Computed values

Crystal & Symmetry & Case & Functional & Remark & Result \\
\hline
reaction Zr(CH3)2Cp2* + H* → Zr(CH3)Cp2* + CH4* on Si-terminated ZrSi2(021) (axes c < a < b) & - & - & harmonic transition-state theory on optB88-vdW//rev-vdW-DF2 & the same calculation in rev-vdW-DF2 missed its lab check on barriers & log10 of the forward rate constant in s⁻¹ (200 °C, per site at unit coverages) -0.5; log10 of the forward rate constant in s⁻¹ (300 °C, per site at unit coverages) 1.8; log10 of the forward rate constant in s⁻¹ (400 °C, per site at unit coverages) 3.5; log10 of the backward rate constant in s⁻¹ (300 °C, per site at unit coverages) -3.2 \\
hafnium mononitride & Fm$\bar{3}$m & Sb diffusion via vacancies, on the N sublattice, in a pair with one N vacancy & PBEsol on r2SCAN geometries & the same calculation in r2SCAN missed its lab check & activation energy of diffusion at a fixed vacancy concentration 2.96 eV \\